Calculated properties

ordered W<sub>0.5</sub>Mo<sub>0.5</sub>O<sub>3</sub> in Amm2, #38 by r2SCAN shifted to the HSE06 gap -> onset of direct absorption at 1 per μm 3.74 eV, calculated onset above band gap 1.00 eV, onset of direct absorption at 10 per μm 3.87 eV, direct absorption at 589 nm 0.00 per μm, efficiency of an ideal solar cell 0.5 μm thick by direct absorption 0.9 %